monoclinic Al5As6Ga2InSb2 (#6), uniaxial strain ε = -2% along [010] / DFT (PBEsol) / hole eff. mass (directional harmonic avg.): 0.276 m0 / strain energy per atom: 3.081 meV/atom / uniaxial stress (tension positive): -1.945 GPa
Ga3PSb2 (F222) / DFT (PBE) / unit-cell edge length a: 5.976 Å / b: 5.978 Å / lattice constant c: 17.97 Å / D_calc: 5.005 g/cc / average nearest-neighbor distance: 2.563 Å
orthorhombic Ta2O5 (ditantalum pentoxide) (#59), at 12 GPa / DFT (PBE) (remark: without LO-TO splitting) / highest-frequency Γ mode without LO–TO splitting: 1059 cm-1
monoclinic NiPdSi2 (#11), -0.5% (001) biaxial strain / PET-OMAD-S (machine-learned potential) / mean atomic volume: 13.2 Å3/atom
trigonal ordered MoS0.25Se1.75 (#156), -1.5% (0001) biaxial strain / PET-OMat-S+D3(BJ) (machine-learned potential) / mean atomic volume: 19.0 Å3/atom
trigonal HfMoS3Te (#156), -1% (0001) biaxial strain / rev-vdW-DF2 / mean atomic volume: 21.0 Å3/atom
ZrTe2 (P-3m1), +1.5% biaxial strain in the (0001) plane / PBE+D3(BJ) / lowest ω_opt(Γ) (< 0 if imaginary): 100.7 cm-1
orthorhombic In2N5Sc2Y (#71), +0.8% (001) biaxial strain / DFT (PBE) (remark: doubtful) / average electronic part of the relative permittivity: 10.32 / polarization-averaged long-wavelength refractive index: 3.212
tetragonal NbW7 (#115), uniaxial strain ε = -0.8% along [100] / DFT (PBEsol) (remark: doubtful) / near-Fermi-level density of states (DOS, window half-width ≈ 0.2 eV): 0.444 states/eV per atom
TaTi2C2Si (P3m1), +4.5% shear strain between [1-100] and [11-20] / r2SCAN meta-GGA / average nearest-neighbor distance: 2.209 Å / shortest Si–X distance (X in the first shell): 2.641 Å / largest Si–ligand distance in the first coordination shell: 2.693 Å
triclinic AsBi3O7 (#2), +1% biaxial strain parallel to (001), zero out-of-plane strain / DFT (PBE) / electron effective mass: 0.91 m0
Na3FeTi7O17 (Cm) / PBE+U / mean atomic volume: 12.6 Å3/atom
ZrTiSe4, sheet, -0.5% biaxial strain in its plane / DFT (PBEsol) / E_vac − EF: 5.36 eV
orthorhombic O6Sr2TiZr (#38) / rigid-ion Morse (force field) (remark: doubtful) / bulk modulus B: 175 GPa
monoclinic Ga3N6Sc2Y (#5) / DFT (PBEsol) / E_f: -1.02 eV atom⁻¹
triclinic Na4SiO4 (tetrasodium silicate) (#2), under uniaxial strain of -3% in the [010] direction, other dimensions fixed / PET-OMat-S (machine-learned potential) / strain energy per atom: 4.211 meV/atom / uniaxial stress (tension positive): -3.476 GPa